DFT results

OsB [P$\bar{6}$m2] by PET-OMAD-S (machine-learned potential) → C$_{44}$ 190.5 GPa, Poisson's ratio (Hill) 0.272, polycrystalline P-wave velocity 6.047 km/s, polycrystalline shear wave velocity 3.386 km/s, Debye characteristic temperature from elastic data 517.3 K
CdHg4Se2STe2 [Cm] by HSE06 → ΔH$_{f}$ -0.34 eV per atom